Simulation summary

- C₄H₂₀B₄Cl₂N₂O₆ in P1̄, at a pressure of 3 GPa: HSE06+D3(BJ) calculated band-gap energy 5.25 eV
- AgPd₂Zn in Fm3̄m, input cell with Fm-3m symmetry: DFT (r2SCAN) calculated band-gap energy 0.00 eV